Simulation summary

Task: estimate the DFT-LDA result for rhombohedral CsK₂LaI₆ (R3).
Answer: bulk modulus B_0 10 GPa

Q: What does DFT-LDA give for triclinic BaSrB₂Se₅ (P1) (remark: doubtful: it includes the strain energy of another functional's geometry)?
A: The formation energy is -0.9 eV atom⁻¹.